r2SCAN predicts that tetragonal Sr$_{2}$Pt$_{3}$LiSn$_{4}$ (P$\bar{4}$m2, No. 115) (remark: doubtful) has a density of states within about 0.2 eV of the Fermi energy of 0.431 states/eV per atom. optB88-vdW gives rhombohedral NiCo$_{3}$Ge$_{3}$Si (R3, No. 146) a density of states within about 0.2 eV of the Fermi energy of 0.436 states/eV per atom. LDA (VWN) predicts that orthorhombic TaCoNi$_{2}$ (Amm2, No. 38) (+1.5% biaxial strain in the (001) plane) has a density of states within about 0.2 eV of the Fermi energy of 0.431 states/eV per atom. optB88-vdW predicts that TiPt3SiGe (P-6m2) (remark: doubtful: the smearing may have much effect on the result) has a density of states within about 0.2 eV of the Fermi energy of 0.682 states/eV per atom and a largest local magnetic moment (spin contribution) of 0.000 μB.